Computed values

| crystal | space group | system | functional | remark | result |
|---|---|---|---|---|---|
| F on O's site in amorphous In-Ga oxide (In:Ga = 1:5) | - | Fermi level at the conduction band minimum, against ½F2 and ½O2 | r²SCAN | a learned potential made the glass; not checked against measurements; some of its traps are shallow in r2SCAN, and may ionise in a larger cell | standard deviation over sites of the formation energy (charge -1) 0.35 eV |
| cubic perovskite SrNbO3 | Pm-3m | r2SCAN structure | LAK | - | ballistic conductance per area (across the (001) plane) 0.451 ×10¹⁵ S/m²; ballistic conductance per area (across the (110) plane) 0.516 ×10¹⁵ S/m²; ballistic conductance per area (across the (111) plane) 0.532 ×10¹⁵ S/m² |